Task: estimate the G0W0@ωB97X-D3(BJ)//ωB97X-D3(BJ) result for gaseous Rh(acac)(C2H4) (name: (acetylacetonato)(ethylene)rhodium) (remark: not checked against measurements).
Answer: binding energy of occupied level 1 (counted from the highest, with levels of like energy grouped) 7.2 eV, binding energy of occupied level 2 (counted from the highest, with levels of like energy grouped) 7.6 eV, binding energy of occupied level 3 (counted from the highest, with levels of like energy grouped) 8.3 eV, binding energy of occupied level 4 (counted from the highest, with levels of like energy grouped) 8.3 eV, binding energy of occupied level 5 (counted from the highest, with levels of like energy grouped) 9.0 eV and binding energy of occupied level 6 (counted from the highest, with levels of like energy grouped) 9.9 eV

Task: estimate the G0W0@ωB97X-D3(BJ)//ωB97X-D3(BJ) result for gaseous Mo(iPrCp)2H2 (name: dihydridobis(isopropylcyclopentadienyl)molybdenum) (remark: not checked against measurements).
Answer: binding energy of occupied level 1 (counted from the highest, with levels of like energy grouped) 6.0 eV, binding energy of occupied level 2 (counted from the highest, with levels of like energy grouped) 8.5 eV, binding energy of occupied level 3 (counted from the highest, with levels of like energy grouped) 8.9 eV, binding energy of occupied level 4 (counted from the highest, with levels of like energy grouped) 9.2 eV, binding energy of occupied level 5 (counted from the highest, with levels of like energy grouped) 9.3 eV and binding energy of occupied level 6 (counted from the highest, with levels of like energy grouped) 9.5 eV

Q: What does G0W0@ωB97X-D3(BJ)//ωB97X-D3(BJ) give for gaseous Ru(C4H6)(CO)2 (name: (butadiene)dicarbonylruthenium) (remark: not checked against measurements)?
A: The binding energy of occupied level 1 (counted from the highest, with levels of like energy grouped) is 8.2 eV, the binding energy of occupied level 2 (counted from the highest, with levels of like energy grouped) is 8.6 eV, the binding energy of occupied level 3 (counted from the highest, with levels of like energy grouped) is 8.8 eV, the binding energy of occupied level 4 (counted from the highest, with levels of like energy grouped) is 9.1 eV, the binding energy of occupied level 5 (counted from the highest, with levels of like energy grouped) is 10.3 eV and the binding energy of occupied level 6 (counted from the highest, with levels of like energy grouped) is 11.8 eV.